| Formula | Symmetry | System | Functional | Result |
|---|---|---|---|---|
| Ag₄Cu | C2/c | (001) face, 9.2 Å thick film | PBEsol | density of states N(E) averaged over approximately E_F ± 0.2 eV 0.314 states/eV per atom |
| Ca₂PtAu | P2₁/m | (100) face, 10.8 Å thick film | SCAN+rVV10 | E_vac − E_F 2.63 eV |